Computed values

HfRhPtIn, (100) slab, with a thickness of about 8 Å / HSE06 / average DOS within approximately ±0.2 eV of the Fermi level 0.482 states/eV per atom
orthorhombic NbMoS4 (space group Pmmn), two-dimensional structure, 2 layers thick / HSE06+D3(BJ) / average DOS within approximately ±0.2 eV of the Fermi level 0.251 states/eV per atom